DFT results

Compound & Case & Functional & Remark & Lower limit of log10 of the uptake rate on oxidised Cu over that on SiO2 (150 °C) & Lower limit of log10 of the uptake rate on oxidised Cu over that on SiO2 (250 °C) & Lower limit of log10 of the uptake rate on oxidised Cu over that on SiO2 (350 °C) & Upper limit of log10 of the uptake rate on oxidised Cu over that on SiO2 (150 °C) & Upper limit of log10 of the uptake rate on oxidised Cu over that on SiO2 (250 °C) & Upper limit of log10 of the uptake rate on oxidised Cu over that on SiO2 (350 °C) \\
\hline
(100)-oriented Cu$_{2}$O carrying 5.6 OH/nm² in bridge sites (simulating copper's native oxide) relative to an amorphous SiO$_{2}$ substrate carrying 4.1 OH/nm² & initial uptake of RuO4 with no inhibitor, at 10 Pa precursor & transition-state theory on optB88-vdW//r2SCAN+rVV10 (no better than guessing on published processes) & r2SCAN+rVV10 missed its lab check on sticking probabilities; first steps on ideal surfaces, not a film's selectivity; one patch of a glass that a learned potential made; the limits are for a further step that takes 1 s or no time; the slab has a lower form; this approach missed its lab check on selectivity; uptake on oxidised Cu may be too high & 10.1 & 3.5 & 0.8 & 22.2 & 21.1 & 20.3 \\